HSE06 hybrid DFT predicts that a C–Y defect pair (C_O–Y_Al) in alpha-aluminum(III) oxide (charge +3, spin 1/2, about C1 symmetry, nucleus: Y with 9 O at 2.01 to 3.01 Å and 1 C at 2.31 Å, part of the defect, 2.31 Å from the atom with the most spin) has a ∫(ρ↑ − ρ↓) dV over the atom's Voronoi cell of 0.038 electrons, a s-projected spin magnetization within the atom's PAW sphere of 0.003 electrons, an integrated p spin density inside the atomic PAW sphere of 0.012 electrons, a d-projected spin magnetization within the atom's PAW sphere of 0.041 electrons and a f component of the site's PAW-sphere spin magnetisation of 0.006 electrons. DD-PBE0 on HSE06 geometries gives a Ga–Si defect pair (Ga_As–Si_As) in gallium monoarsenide (GaAs) (charge +1, spin 1, about Cs symmetry, nucleus: As with 4 Ga at 2.42 to 2.47 Å, 4.03 Å from the atom with the most spin, mean of 2 alike) (remark: the ground state is unsure) a ∫(ρ↑ − ρ↓) dV over the atom's Voronoi cell of 0.056 electrons. PBEsol on HSE06 geometries gives Mo substituting for Si in 3C-carborundum in F-43m, No. 216 (3C polytype, charge +1, spin 1/2, about D2d symmetry, nucleus: Mo with 4 C at 1.98 Å, part of the defect and with the most spin) a ∫(ρ↑ − ρ↓) dV over the atom's Voronoi cell of 0.700 electrons. PBEsol on HSE06 geometries predicts that Si on La's site next to a vacancy of La in hexagonal La2O3 in P-3m1 (charge -1, spin 1/2, about C1 symmetry, nucleus: Si with 4 O at 1.63 to 1.68 Å and 1 La at 3.25 Å, part of the defect, 3.85 Å from the atom with the most spin) (remark: this charge is never the stable one) has a ∫(ρ↑ − ρ↓) dV over the atom's Voronoi cell of 0.000 electrons. DD-PBE0 on HSE06 geometries predicts that a B–Ti defect pair (B_Si–Ti_Si) in beta-trisilicon tetranitride (charge 0, spin 1/2, about Cs symmetry, nucleus: Si with 4 N at 1.70 to 1.78 Å, 1.78 Å from the atom with the most spin) has a ∫(ρ↑ − ρ↓) dV over the atom's Voronoi cell of 0.005 electrons. DD-PBE0 on HSE06 geometries predicts that Y on Hf's site in HfSiO4 in I41/amd (charge 0, spin 1/2, about C1 symmetry, nucleus: Si with 4 O at 1.60 to 1.66 Å, 1.66 Å from the atom with the most spin) (remark: the defect's images may have set the spin's place) has a ∫(ρ↑ − ρ↓) dV over the atom's Voronoi cell of -0.008 electrons. r²SCAN on HSE06 geometries gives Bi on Y's site in cubic Y2O3 in Ia-3 (charge +1, spin 1/2, on the Y site with 6 O at a mean 2.28 Å, about S6 symmetry, nucleus: Y with 6 O at 2.28 to 2.30 Å, 5.31 Å from the atom with the most spin, mean of 6 alike) (remark: this charge is never the stable one) a ∫(ρ↑ − ρ↓) dV over the atom's Voronoi cell of 0.001 electrons. HSE06 hybrid DFT predicts that Zr on Hf's site next to a vacancy of O in monoclinic HfO2 in P21/c (charge -1, spin 1/2, on the O site with 4 Hf at a mean 2.20 Å, about C1 symmetry, nucleus: Hf with 6 O at 2.08 to 2.21 Å, 3.27 Å from the atom with the most spin) has a ∫(ρ↑ − ρ↓) dV over the atom's Voronoi cell of 0.119 electrons, an integrated p spin density inside the atomic PAW sphere of 0.002 electrons and a d-projected spin magnetization within the atom's PAW sphere of 0.084 electrons. r²SCAN on HSE06 geometries predicts that a F–F defect pair (F_O–F_O) in m-zirconium(IV) oxide (charge +1, spin 1/2, on the O site with 3 Zr at a mean 2.09 Å and the O site with 3 Zr at a mean 2.09 Å, about C1 symmetry, nucleus: Zr with 5 O at 2.11 to 2.20 Å and 2 F at 2.21 Å, with the most spin) has a ∫(ρ↑ − ρ↓) dV over the atom's Voronoi cell of 0.381 electrons. DD-PBE0 on HSE06 geometries gives Bi substituting for Si in disilicon dinitride oxide (Si2N2O) in Cmc2_1, No. 36 (charge 0, spin 1/2, about C1 symmetry, nucleus: Si with 1 O at 1.63 Å and 3 N at 1.68 to 1.72 Å, 4.67 Å from the atom with the most spin) a ∫(ρ↑ − ρ↓) dV over the atom's Voronoi cell of 0.003 electrons. HSE06 hybrid DFT predicts that Ni substituting for Sn in rutile tin(IV) oxide in P4_2/mnm, No. 136 (charge +1, spin 1/2, about C2v symmetry, nucleus: Sn with 6 O at 2.02 to 2.30 Å, 2.3 Å from the atom with the most spin, mean of 2 alike) has a ∫(ρ↑ − ρ↓) dV over the atom's Voronoi cell of -0.006 electrons, a s-projected spin magnetization within the atom's PAW sphere of -0.002 electrons, an integrated p spin density inside the atomic PAW sphere of -0.005 electrons and a d-projected spin magnetization within the atom's PAW sphere of -0.002 electrons. DD-PBE0 on HSE06 geometries predicts that a N–vacancy defect pair (N_P–V_Ga) in gallium monophosphide (GaP) (charge -2, spin 1/2, about C1 symmetry, nucleus: P with 4 Ga at 2.36 to 2.41 Å, 7.45 Å from the atom with the most spin) has a ∫(ρ↑ − ρ↓) dV over the atom's Voronoi cell of 0.033 electrons. DD-PBE0 on HSE06 geometries gives In on Si's site next to Te on Si's site in diamond cubic Si in Fd-3m (charge 0, spin 1/2, about C3v symmetry, nucleus: Si with 3 Si at 2.33 to 2.34 Å and 1 Te at 2.61 Å, with the most spin, mean of 3 alike) (remark: the cell is far too small for this state) a ∫(ρ↑ − ρ↓) dV over the atom's Voronoi cell of 0.078 electrons. PBEsol on HSE06 geometries gives a Zr–Zr defect pair (Zr_Al–Zr_Al) in aluminium nitride (AlN) (charge -1, spin 1/2, about Cs symmetry, nucleus: Zr with 5 N at 2.11 to 2.62 Å, part of the defect and with the most spin) a ∫(ρ↑ − ρ↓) dV over the atom's Voronoi cell of 0.323 electrons. r²SCAN on HSE06 geometries predicts that a S–vacancy defect pair (S_O–V_Si) in α-quartz silicon(IV) oxide in P3_221, No. 154 (charge +1, spin 1/2, about C1 symmetry, nucleus: S with 2 O at 1.57 to 1.59 Å, part of the defect and with the most spin) (remark: this charge is never the stable one) has a ∫(ρ↑ − ρ↓) dV over the atom's Voronoi cell of 0.534 electrons. DD-PBE0 on HSE06 geometries gives an Al–N defect pair (Al_Hf–N_O) in ordered Hf0.5Zr0.5O2 in Pc, No. 7 (polar orthorhombic phase, Hf and Zr in alternate (001) planes, charge -1, spin 1/2, on the O site with 2 Hf and 1 Zr at a mean 2.11 Å, about C1 symmetry, nucleus: Hf with 6 O at 2.02 to 2.32 Å and 1 N at 2.23 Å, 2.23 Å from the atom with the most spin) (remark: this charge is never the stable one) a ∫(ρ↑ − ρ↓) dV over the atom's Voronoi cell of -0.006 electrons. HSE06 hybrid DFT predicts that Tc on In's site in bixbyite In2O3 in Ia-3 (charge +3, spin 1/2, on the In site with 6 O at a mean 2.19 Å, about C2 symmetry, nucleus: In with 6 O at 2.10 to 2.39 Å, 3.92 Å from the atom with the most spin, mean of 2 alike) has a ∫(ρ↑ − ρ↓) dV over the atom's Voronoi cell of 0.001 electrons. HSE06 hybrid DFT predicts that an O–O defect pair (O_P–O_P) in indium monophosphide (InP) (charge +1, spin 1/2, about Cs symmetry, nucleus: P with 4 In at 2.55 to 2.62 Å, 2.62 Å from the atom with the most spin, mean of 2 alike) (remark: this charge is never the stable one) has a ∫(ρ↑ − ρ↓) dV over the atom's Voronoi cell of 0.111 electrons, a s-projected spin magnetization within the atom's PAW sphere of 0.009 electrons and an integrated p spin density inside the atomic PAW sphere of 0.057 electrons. PBEsol on HSE06 geometries predicts that Pt substituting for Si in zincblende Si0.5Ge0.5 in F-43m, No. 216 (an ordered alloy, charge +1, spin 1/2, about C3v symmetry, nucleus: Ge with 4 Si at 2.40 Å, 6.01 Å from the atom with the most spin, mean of 3 alike) (remark: sensitive to the k-mesh) has a ∫(ρ↑ − ρ↓) dV over the atom's Voronoi cell of 0.026 electrons. DD-PBE0 on HSE06 geometries predicts that vanadium in an interstitial position in germanium (Ge) (at the measured lattice, charge +2, spin 3/2, about Td symmetry, nucleus: Ge with 4 Ge at 2.44 to 2.52 Å and 1 V at 2.58 Å, 2.58 Å from the atom with the most spin, mean of 4 alike) has a ∫(ρ↑ − ρ↓) dV over the atom's Voronoi cell of 0.020 electrons. HSE06 hybrid DFT gives a Fe–Zn defect pair (Fe_Ga–Zn_Ga) in beta-gallium sesquioxide in C2/m, No. 12 (charge 0, spin 2, on the Ga site with 4 O at a mean 1.84 Å and the Ga site with 6 O at a mean 2.00 Å, about C1 symmetry, nucleus: Fe with 6 O at 1.75 to 2.13 Å, part of the defect and with the most spin) a ∫(ρ↑ − ρ↓) dV over the atom's Voronoi cell of 3.603 electrons, a s-projected spin magnetization within the atom's PAW sphere of 0.013 electrons, an integrated p spin density inside the atomic PAW sphere of 0.020 electrons and a d-projected spin magnetization within the atom's PAW sphere of 3.537 electrons. HSE06 hybrid DFT predicts that a vacancy–H defect pair (V_O–H_i) in zirconium(IV) silicate (ZrSiO4) in I4_1/amd, No. 141 (charge -2, spin 1/2, about C1 symmetry, nucleus: Zr with 1 H at 1.87 Å and 6 O at 2.23 to 2.66 Å, with the most spin) has a ∫(ρ↑ − ρ↓) dV over the atom's Voronoi cell of 0.405 electrons, a s-projected spin magnetization within the atom's PAW sphere of 0.029 electrons, an integrated p spin density inside the atomic PAW sphere of 0.001 electrons, a d-projected spin magnetization within the atom's PAW sphere of 0.286 electrons and a f component of the site's PAW-sphere spin magnetisation of 0.001 electrons. r²SCAN on HSE06 geometries predicts that Ca on Ga's site next to interstitial F in wurtzite GaN in P63mc (charge -1, spin 1/2, about C1 symmetry, nucleus: Ca with 1 F at 2.19 Å and 4 N at 2.22 to 2.40 Å, part of the defect, 2.4 Å from the atom with the most spin) has a ∫(ρ↑ − ρ↓) dV over the atom's Voronoi cell of 0.029 electrons.